formula & space group & theory & remark & relative energy E_rel (reference: P4̄m2 structure) [meV per atom] \\
\hline
GaAlN2 & I-42d & DFT (LDA) & doubtful: it includes the strain energy of another functional's geometry & -1.35 \\
orthorhombic BeZnS₂ & Pmn2₁, #31 & WC & doubtful: it includes the strain energy of another functional's geometry & -7.07 \\
rhombohedral MgCdSe₂ & R3m, #160 & PET-OMAD-S+D3(BJ) (machine-learned potential) & - & 0.29 \\
CuPt-ordered InGaP₂ & R3m, #160 & LDA (VWN) & doubtful: it includes the strain energy of another functional's geometry & 12.19 \\
tetragonal InAlSb₂ & I4̄2d, #122 & DFT (LDA) & doubtful: it includes the strain energy of another functional's geometry & -9.47 \\
tetragonal AgAlSe₂ & P4₂/m, #84 & MACE-MPA-0 (machine-learned potential) & - & 6.87 \\